Within BEEF-vdW, N3NbZr3(110) surface (Cmcm) (t_film = 12.6 Å) is found to have a work function φ of 3.46 eV.

Within SG4, scandium incorporated on the zirconium sublattice (Sc_{Zr}) (site 1 of 2) in Hf3N8TaZr4 (R-3m) (on 1 of 8 sublattice sites) is found to have a mean density of states in a window of roughly ±0.4 eV centred on EF of 0.312 states/eV per atom.

AlGaPd(100) surface (I4mm) (t_film = 6.7 Å) was studied in HISS (remark: doubtful: it includes the strain energy of another functional's geometry), where its surface energy γ equals 1.22 J/m2.

The (11-20) surface of Sc2AsTe (R-3m) (13.8 Å film) was studied in r2SCAN, where its ⟨dNN⟩ equals 2.733 Å, its geometric slab thickness excluding atomic radii equals 12.33 Å and its shortest interatomic distance d_min equals 2.590 Å.

Iron incorporated on the palladium sublattice (Fe_{Pd}) in InPd3 (Pm-3m) (on 1 of 24 sublattice sites) was studied in PBEsol, where its substitution energy E_sub equals 0.52 eV.

The (001) surface of rock-salt CrN (Fm-3m) (6.1 Å film) was studied in rMS-RPBEl (remark: not the ground state; doubtful), where its work function φ equals 3.63 eV.

PdRh4(001) surface (Immm) (t_film = 6.7 Å) was studied in r2SCAN, where its mean density of states in a window of roughly ±0.2 eV centred on EF equals 1.979 states/eV per atom.

Within PBEsol, cobalt(0001) surface (P6/mmm) (t_film = 4.0 Å) is found to have a ⟨dNN⟩ of 2.304 Å, a geometric slab thickness excluding atomic radii of 2.285 Å and a shortest interatomic distance d_min of 2.250 Å.

A neutral gold antisite on the copper site (Au_{Cu}) (site 2 of 2) in Au12Cu3Mn (P4/mmm) (supercell of 32 atoms) was studied in r2SCAN, where its spin polarization P close to the Fermi level equals -6.22 %, its cell spin magnetic moment equals 9.241 μ_B and its largest atomic spin magnetic moment equals 4.460 μ_B.

Within SevenNet-0 (machine-learned potential), the (001) surface of Pd7Cu4In (P-1) (13.2 Å film) is found to have a surface energy γ of 1.42 J/m2.

Within SOGGA, iridium incorporated on the nickel sublattice (Ir_{Ni}) in FeNiPt2 (P4/mmm) (on 1 of 8 sublattice sites) is found to have a mean density of states in a window of roughly ±0.4 eV centred on EF of 1.012 states/eV per atom, a spin polarization P close to the Fermi level of -46.80 %, a cell spin magnetic moment of 37.02 μ_B and a largest atomic spin magnetic moment of 3.143 μ_B.

A neutral carbon self-interstitial (C_{i}) in C2N2NiS2 (C2/m) (42-atom simulation cell, with respect to the elemental phases) was studied in rVV10, where its defect formation enthalpy ΔHf equals 2.01 eV.